At the optB86b-vdW level, single-layer HfSe2 stacked on polar single-layer Al2Se3 with the α-In2Se3 structure (1×1 cell on a 1×1 polar layer, mismatch taken up by the polar layer, as its dipole flips from pointing away from HfSe2 to pointing at it) (remark: not checked against measurements; rough, as the gap is nearly or fully closed; sensitive to the choice of valence shells) shows a change in energy of 0.20 meV/Å².